According to HSE06, trigonal N2Sr3 (#164) has a calculated band gap of 0.0 eV.
At the r²SCAN+rVV10 level, PbSnS2 (Pmc21) shows a calculated band gap of 1.0 eV. Measurements on PbSnS2 (Pnma) find an optical gap of 1.05 eV.
At the r²SCAN+U+rVV10 level, monoclinic Ca2O8V3 (#12) shows a calculated band gap of 0.9 eV.
At the HSE06 level, tetragonal CuInMg2S4 (#121) shows a calculated band gap of 2.4 eV.